Simulation summary

| crystal | case | functional | remark | nuclear quadrupole interaction constant C_Q(¹¹⁵In) [MHz] | EFG asymmetry parameter η |
|---|---|---|---|---|---|
| InGaZnO<sub>4</sub> (amorphous, low density, 5.24 g/cm³) | In atom (neighbours O at 2.05, 2.05, 2.06, 2.21 and 2.30 Å; nearest metal Zn at 3.12 Å; 2.61 Å from the defect) at interstitial H (charge +1; as a hydroxyl; nearest metals In at 2.6 Å, In at 2.7 Å, In at 2.7 Å, Zn at 2.7 Å and Zn at 3.6 Å) | HSE06 on r²SCAN geometries | such values missed their lab check, which had only other elements; a learned potential made the glass | -245 | 0.72 |